DFT results

Within r2SCAN, V₅P₃N (space group P6₃/mcm) is found to have a Néel temperature T_N of 97 K, a T_MF of 129 K, a Θ_CW of 17 K and a width of the magnon spectrum of 103 meV.
Within r2SCAN, CuAg4Ga4 (space group I4/mmm) is found to have a minimum Cu–Ag interatomic distance of 2.81 Å and a minimum Ag–Ga interatomic distance of 2.82 Å.
Within r2SCAN, CaCu2Ga3 (space group P6/mmm) is found to have an imaginary part of the dielectric constant due to interband transitions at 0.5 eV of 32, an imaginary part of the dielectric constant due to interband transitions at 0.75 eV of 13, an imaginary part of the dielectric constant due to interband transitions at 1 eV of 23, an imaginary part of the dielectric constant due to interband transitions at 1.25 eV of 42, an imaginary part of the dielectric constant due to interband transitions at 1.5 eV of 40 and an imaginary part of the dielectric constant due to interband transitions at 2 eV of 13.
Ni₅AlSi₂ (space group Pbam) was studied in r2SCAN, where its (ρλ)_max (worst transport axis) equals 16.0 ×10⁻¹⁶ Ω m².
Zn(HSeO3)2·4H2O (space group C2/c) was studied in r2SCAN+rVV10 shifted to the HSE06 gap, where its direct-transition absorption onset at α = 1 × 10⁴ cm⁻¹ equals 6.55 eV, its calculated onset energy in excess of the band gap E_g equals 0.13 eV, its direct-transition absorption onset at α = 10 × 10⁴ cm⁻¹ equals 6.71 eV, its absorption coefficient at 589 nm from direct transitions equals 0.00 per μm and its η_max of an ideal 0.5 μm thick solar cell (direct transitions only) equals 0.0 %.
Zn₂AsCl (space group I-42d) was studied in r2SCAN, where its calculated E_g equals 1.8 eV.
Within r2SCAN, LaMg8Cu4 (space group I4/mmm) is found to have a reflectance at 450 nm of 60 %, a reflectance at 550 nm of 72 %, a reflectance at 633 nm of 70 % and a reflectance at 650 nm of 70 %.
Ba2Sr (space group Cm) was studied in r2SCAN, where its minimum Ba–Sr interatomic distance equals 4.39 Å, its nearest-neighbour Sr–Sr distance equals 4.41 Å and its nearest-neighbour Ba–Ba distance equals 4.43 Å.
CaGeF (space group R-3m) was studied in r2SCAN, where its incompressibility equals 67 GPa.
Within r2SCAN+rVV10, ZrTeS2 (space group P21/m) is found to have a second-order elastic constant C46 of -0.9 GPa.
Sc₅P₃ (space group P6₃/mcm) was studied in r2SCAN, where its real permittivity ε′ at 633 nm equals 0.39 and its imaginary part of the dielectric constant at a wavelength of 633 nm equals 11.
Ca₄Ag₅Zn₂ (space group P2/m) was studied in r2SCAN, where its imaginary part of the dielectric constant due to interband transitions at 0.5 eV equals 92, its imaginary part of the dielectric constant due to interband transitions at 0.75 eV equals 43, its imaginary part of the dielectric constant due to interband transitions at 1 eV equals 25, its imaginary part of the dielectric constant due to interband transitions at 1.25 eV equals 21, its imaginary part of the dielectric constant due to interband transitions at 1.5 eV equals 15 and its imaginary part of the dielectric constant due to interband transitions at 2 eV equals 10.